r2SCAN predicts that TaAl2 (Pnma) has a density of states N(E) averaged over approximately EF ± 0.4 eV of 0.364 states/eV per atom.

rev-vdW-DF2 predicts that S1 Se1 V1 (#164) (m/n superlattice, m = 2, n = 2) has a density of states N(E) averaged over approximately EF ± 0.4 eV of 0.668 states/eV per atom.

PBEsol gives Mg4RhNiAuAg (R-3m) (2 + 2 superlattice) a density of states N(E) averaged over approximately EF ± 0.4 eV of 0.433 states/eV per atom.

r2SCAN gives C1 Ga1 Ti2 (#160) a density of states N(E) averaged over approximately EF ± 0.4 eV of 0.372 states/eV per atom.

r2SCAN predicts that ordered Ba₀.₅Sr₀.₅Ag₂Al (#38) (m/n superlattice, m = 1, n = 1) has a density of states N(E) averaged over approximately EF ± 0.4 eV of 0.539 states/eV per atom.

HSE06+D3(BJ) predicts that ordered Ta₀.₅Nb₀.₅S₂ (#160) (m/n superlattice, m = 1, n = 1) has a density of states N(E) averaged over approximately EF ± 0.4 eV of 0.434 states/eV per atom, a Hill-averaged shear modulus GH of 48.92 GPa, a VRH Young's modulus of 117.3 GPa, an elastic tensor component C11 of 217.6 GPa, an elastic tensor component C12 of 54.62 GPa and an elastic tensor component C13 of 10.27 GPa.

vdW-DF3-opt1 predicts that Mo3W3Si2 (R32) (1 + 1 superlattice) has a density of states N(E) averaged over approximately EF ± 0.4 eV of 0.462 states/eV per atom.

rVV10 gives Zr6FeSe2 (P-62m) a density of states N(E) averaged over approximately EF ± 0.4 eV of 0.842 states/eV per atom.

v2-sregTM predicts that Mo1 Se4 Zr1 (#8) has a density of states N(E) averaged over approximately EF ± 0.4 eV of 0.581 states/eV per atom.

LDA predicts that In1 Nb3 (#223) has a density of states N(E) averaged over approximately EF ± 0.4 eV of 1.370 states/eV per atom.

LDA gives Ag3 Pt1 (#221) (remark: doubtful) a density of states N(E) averaged over approximately EF ± 0.4 eV of 0.310 states/eV per atom.

r2SCAN predicts that MnAg4ZnAl2 (P4/mmm) has a density of states N(E) averaged over approximately EF ± 0.4 eV of 0.307 states/eV per atom, a spin polarization ratio near the Fermi energy of -20.50 % and a largest atomic spin magnetic moment of 3.865 μ_B.